Within HSE, Si-site Tc (Tc(Si)) in alpha-quartz silica (charge 0, spin 1/2, about C2 symmetry, nucleus: Tc with 4 O at 1.85 to 1.86 Å, part of the defect and with the most spin) (remark: the ground state is unsure) is found to have a spin-up minus spin-down electron count in the atom's Voronoi cell of 0.755 electrons, a local s-channel spin population (PAW-sphere projection) of 0.001 electrons, a p-orbital spin population in the atom's PAW sphere of -0.001 electrons and an integrated d spin density inside the atomic PAW sphere of 0.747 electrons.
La-site Hf neighboring an O vacancy (Hf(La)–V(O)) in hexagonal lanthana (charge -3, spin 1, on the O site with 4 La at a mean 2.39 Å, about Cs symmetry, nucleus: La with 7 O at 2.39 to 2.82 Å, 6.58 Å from the atom with the most spin) was studied in DD-PBE0 on HSE06 geometries (remark: the ground state is unsure), where its spin-up minus spin-down electron count in the atom's Voronoi cell equals -0.010 electrons.
Within HSE, Sc on Hf's site next to Sc on Hf's site in monoclinic HfO2 (P21/c) (charge -1, spin 1/2, about C1 symmetry, nucleus: Sc with 7 O at 2.06 to 2.33 Å, part of the defect, 2.17 Å from the atom with the most spin) (remark: this charge is never the stable one) is found to have a spin-up minus spin-down electron count in the atom's Voronoi cell of -0.009 electrons, a local s-channel spin population (PAW-sphere projection) of -0.001 electrons, a p-orbital spin population in the atom's PAW sphere of -0.002 electrons and an integrated d spin density inside the atomic PAW sphere of -0.009 electrons.
A substitutional In dopant neighboring a Cr interstitial defect (In(Si)–Cr(i)) in silicon-I (charge +1, spin 2, about Cs symmetry, nucleus: Cr with 9 Si at 2.52 to 2.85 Å and 1 In at 2.61 Å, part of the defect and with the most spin) was studied in r²SCAN on HSE06 geometries, where its spin-up minus spin-down electron count in the atom's Voronoi cell equals 3.598 electrons.
Ga-site In neighboring Ga-site Mn (In(Ga)–Mn(Ga)) in hexagonal gallium nitride (charge +2, spin 1, about C1 symmetry, nucleus: Mn with 4 N at 1.78 to 1.82 Å, part of the defect and with the most spin) was studied in HSE, where its spin-up minus spin-down electron count in the atom's Voronoi cell equals 2.224 electrons, its local s-channel spin population (PAW-sphere projection) equals 0.016 electrons, its p-orbital spin population in the atom's PAW sphere equals -0.009 electrons and its integrated d spin density inside the atomic PAW sphere equals 2.189 electrons.
Within HSE, Sc on Si's site in 4H-SiC (P63mc) (4H polytype, charge 0, spin 1/2, on the quasi-cubic site of Si, about Cs symmetry, nucleus: Si with 4 C at 1.86 to 1.89 Å, 4.5 Å from the atom with the most spin, mean of 2 alike) is found to have a spin-up minus spin-down electron count in the atom's Voronoi cell of 0.009 electrons, a p-orbital spin population in the atom's PAW sphere of 0.006 electrons and an integrated d spin density inside the atomic PAW sphere of 0.003 electrons.
N-site C neighboring Al-site Ca (C(N)–Ca(Al)) in wurtzite aluminum nitride (charge +1, spin 1/2, about Cs symmetry, nucleus: Ca with 3 N at 2.17 to 2.23 Å and 1 C at 2.31 Å, part of the defect, 2.23 Å from the atom with the most spin) was studied in DD-PBE0 on HSE06 geometries (remark: this charge is never the stable one), where its spin-up minus spin-down electron count in the atom's Voronoi cell equals 0.048 electrons.
Within PBEsol on HSE06 geometries, a substitutional Nb dopant (Nb(Ge)) in diamond-cubic germanium (Fd-3m) (at the measured lattice, charge -1, spin 1, about Td symmetry, nucleus: Nb with 4 Ge at 2.53 Å, part of the defect and with the most spin) is found to have a spin-up minus spin-down electron count in the atom's Voronoi cell of 1.401 electrons.
Zr-site La neighboring Hf-site W (La(Zr)–W(Hf)) in HZO (HfZrO4) (Pc) (polar orthorhombic phase, Hf and Zr in alternate (001) planes, charge -3, spin 1, about C1 symmetry, nucleus: O with 2 Zr at 2.00 to 2.10 Å and 1 W at 2.07 Å, 2.07 Å from the atom with the most spin) was studied in r²SCAN on HSE06 geometries, where its spin-up minus spin-down electron count in the atom's Voronoi cell equals 0.075 electrons.
Within PBEsol on HSE06 geometries, Al-site Mg neighboring Al-site Zn (Mg(Al)–Zn(Al)) in sapphire (aluminum oxide) (charge 0, spin 1, about C1 symmetry, nucleus: Zn with 6 O at 1.92 to 2.24 Å, part of the defect, 2.24 Å from the atom with the most spin) is found to have a spin-up minus spin-down electron count in the atom's Voronoi cell of 0.180 electrons.
Within HSE, O-site N neighboring Zr-site Y (N(O)–Y(Zr)) in monoclinic zirconium dioxide (P2_1/c) (charge -1, spin 1/2, on the O site with 4 Zr at a mean 2.21 Å, about C1 symmetry, nucleus: Zr with 6 O at 2.07 to 2.25 Å and 1 N at 2.25 Å, 2.25 Å from the atom with the most spin) (remark: this charge is never the stable one) is found to have a spin-up minus spin-down electron count in the atom's Voronoi cell of -0.008 electrons, a local s-channel spin population (PAW-sphere projection) of -0.003 electrons, a p-orbital spin population in the atom's PAW sphere of -0.001 electrons and an integrated d spin density inside the atomic PAW sphere of -0.007 electrons.
Ga-site Si neighboring a H interstitial defect (Si(Ga)–H(i)) in zinc-blende gallium phosphide (charge +1, spin 1/2, about C3v symmetry, nucleus: P with 4 Ga at 2.34 to 2.36 Å, 3.56 Å from the atom with the most spin, mean of 3 alike) was studied in r²SCAN on HSE06 geometries (remark: this charge is never the stable one), where its spin-up minus spin-down electron count in the atom's Voronoi cell equals 0.014 electrons.
Within HSE, Si-site Hg (Hg(Si)) in beta-silicon nitride (charge -1, spin 1/2, about Cs symmetry, nucleus: Hg with 4 N at 2.07 to 2.16 Å, part of the defect, 2.16 Å from the atom with the most spin) is found to have a spin-up minus spin-down electron count in the atom's Voronoi cell of 0.149 electrons, a local s-channel spin population (PAW-sphere projection) of -0.014 electrons, a p-orbital spin population in the atom's PAW sphere of 0.029 electrons and an integrated d spin density inside the atomic PAW sphere of 0.129 electrons.
Within HSE, In-site Mg neighboring a P vacancy (Mg(In)–V(P)) in zinc-blende indium phosphide (charge +1, spin 1/2, about C3v symmetry, nucleus: In with 4 P at 2.55 to 2.59 Å, 4.02 Å from the atom with the most spin, mean of 6 alike) (remark: this charge is never the stable one) is found to have a spin-up minus spin-down electron count in the atom's Voronoi cell of 0.006 electrons, a local s-channel spin population (PAW-sphere projection) of 0.002 electrons, a p-orbital spin population in the atom's PAW sphere of 0.003 electrons and an integrated d spin density inside the atomic PAW sphere of 0.001 electrons.
Ti-site Ag (Ag(Ti)) in antiferrodistortive STO (charge 0, spin 1/2, about C1 symmetry, nucleus: Ti with 6 O at 1.87 to 2.05 Å, 3.96 Å from the atom with the most spin, mean of 2 alike) was studied in PBEsol on HSE06 geometries (remark: this charge is never the stable one; some of the distortion may be the host's own), where its spin-up minus spin-down electron count in the atom's Voronoi cell equals 0.025 electrons.
Within HSE, Sn-site Sc (Sc(Sn)) in rutile tin dioxide (charge 0, spin 1/2, about Cs symmetry, nucleus: Sn with 6 O at 2.05 to 2.07 Å, 4.84 Å from the atom with the most spin, mean of 2 alike) is found to have a spin-up minus spin-down electron count in the atom's Voronoi cell of 0.000 electrons and an integrated d spin density inside the atomic PAW sphere of 0.001 electrons.
Si-site Au (Au(Si)) in zinc-blende SiGe (F-43m) (an ordered alloy, charge 0, spin 1/2, about Cs symmetry, nucleus: Ge with 3 Si at 2.35 to 2.39 Å and 1 Au at 2.43 Å, 4.06 Å from the atom with the most spin) was studied in DD-PBE0 on HSE06 geometries (remark: not the lowest state that a search found; the ground state is unsure; sensitive to the k-mesh), where its spin-up minus spin-down electron count in the atom's Voronoi cell equals 0.034 electrons.
Within HSE, Y-site Si neighboring Y-site Si (Si(Y)–Si(Y)) in cubic yttria (Ia-3) (charge +1, spin 1/2, on the Y site with 6 O at a mean 2.28 Å and the Y site with 6 O at a mean 2.28 Å, about C1 symmetry, nucleus: Si with 4 O at 1.65 to 1.70 Å, part of the defect, 3.63 Å from the atom with the most spin) (remark: this charge is never the stable one) is found to have a spin-up minus spin-down electron count in the atom's Voronoi cell of 0.001 electrons.